Calculated properties

Within PBEsol on HSE06 geometries, Nb on Zr's site next to a vacancy of O in monoclinic ZrO2 in P21/c (charge -2, spin 1/2, on the O site with 4 Zr at a mean 2.21 Å, about C1 symmetry, nucleus: Zr with 6 O at 2.08 to 2.26 Å, 3.2 Å from the atom with the most spin) (remark: not checked against measurements) is found to have a C_Q(⁹¹Zr) of -29.4 MHz.

Within PBEsol on HSE06 geometries, the Ti-H pair (Ti_Hf–Hᵢ) in HZO in No. 7 (polar orthorhombic phase, Hf and Zr in alternate (001) planes, charge -2, spin 1/2, about C1 symmetry, nucleus: Zr with 7 O at 2.05 to 2.25 Å, 3.42 Å from the atom with the most spin) (remark: not checked against measurements) is found to have a C_Q(⁹¹Zr) of -21.2 MHz.